Calculated properties

## a single Al adatom on monolayer 1T-HfS2
r2SCAN+rVV10 results
remark: may depend on the cell and k-mesh
shortest adatom–S bond length at the global-minimum site: 2.60 angstrom
height above the topmost atom of the clean surface at the most stable adsorption site: 1.61 angstrom
QTAIM (Bader) charge at the minimum-energy site: 1.03 e
abs(ms) of the adatom from Hirshfeld partitioning, lowest-energy adsorption site: 0.00 μ_B

## one W adatom on 0.25 ML S/Pt(111)
r2SCAN+rVV10 results
remark: it has partly or wholly broken a bond of the surface; the program warned about an electronic state; the added element's arrangement is assumed
distance to the closest S atom at the transition state for the easiest surface hop: 2.13 angstrom
Δz from the clean surface's topmost atom, at the saddle point of the hop with the lowest activation energy: 0.16 angstrom
Bader charge at the saddle point of the lowest-barrier hop: 1.55 e
unsigned Hirshfeld spin moment of the adatom in the transition state for the easiest hop: 0.00 μ_B

## one antimony atom adsorbed on a 1T-phase PtS2 monolayer
r2SCAN+rVV10 results
remark: functionals disagree on its spin
shortest adatom–S bond length at the global-minimum site: 2.37 angstrom
height above the topmost atom of the clean surface at the most stable adsorption site: 2.31 angstrom
QTAIM (Bader) charge at the minimum-energy site: 0.37 e
abs(ms) of the adatom from Hirshfeld partitioning, lowest-energy adsorption site: 0.94 μ_B

## a single Hf adatom on monolayer WS2
r2SCAN+rVV10 results
remark: functionals disagree on its spin
distance to the closest S atom at the transition state for the easiest surface hop: 2.39 angstrom
Δz from the clean surface's topmost atom, at the saddle point of the hop with the lowest activation energy: 1.61 angstrom
Bader charge at the saddle point of the lowest-barrier hop: 1.09 e
unsigned Hirshfeld spin moment of the adatom in the transition state for the easiest hop: 2.05 μ_B